La4Cu2O (space group I4/mmm, No. 139) by WC => density of states within about 0.2 eV of the Fermi energy 0.833 states/eV per atom